Compound; Space group; Method; Result
Nb2AuAgS4; P-3m1, no. 164; r2SCAN meta-GGA; "interband contribution to ε2 at 0.5 eV 0.00; interband contribution to ε2 at 0.75 eV 1.7; interband contribution to ε2 at 1 eV 8.8; interband contribution to ε2 at 1.25 eV 10; interband contribution to ε2 at 1.5 eV 10; interband contribution to ε2 at 2 eV 13"
GaIr2Mg8; C2/m, no. 12; r2SCAN meta-GGA; "interband contribution to ε2 at 0.5 eV 63; interband contribution to ε2 at 0.75 eV 48; interband contribution to ε2 at 1 eV 48; interband contribution to ε2 at 1.25 eV 36; interband contribution to ε2 at 1.5 eV 34; interband contribution to ε2 at 2 eV 26"
IrNi2Sb; P4/mmm, no. 123; r2SCAN meta-GGA; "interband contribution to ε2 at 0.5 eV 25; interband contribution to ε2 at 0.75 eV 30; interband contribution to ε2 at 1 eV 40; interband contribution to ε2 at 1.25 eV 39; interband contribution to ε2 at 1.5 eV 34; interband contribution to ε2 at 2 eV 33"
ScMgCo; I4mm; r2SCAN meta-GGA; "interband contribution to ε2 at 3 eV 14; interband contribution to ε2 at 5 eV 6.0"
Cu4Ca3Si4; Immm, no. 71; r2SCAN meta-GGA; "interband contribution to ε2 at 3 eV 13; interband contribution to ε2 at 5 eV 6.8"
Ga2Ba3; C2/c, no. 15; r2SCAN meta-GGA; "interband contribution to ε2 at 3 eV 8.5; interband contribution to ε2 at 5 eV 4.4"
AlSr2Si; Amm2, no. 38; r2SCAN meta-GGA; "interband contribution to ε2 at 0.5 eV 2.1; interband contribution to ε2 at 0.75 eV 5.5; interband contribution to ε2 at 1 eV 8.8; interband contribution to ε2 at 1.25 eV 12; interband contribution to ε2 at 1.5 eV 13; interband contribution to ε2 at 2 eV 14"
Bi2SnPd8; C2/m, no. 12; r2SCAN meta-GGA; "interband contribution to ε2 at 3 eV 10; interband contribution to ε2 at 5 eV 6.7"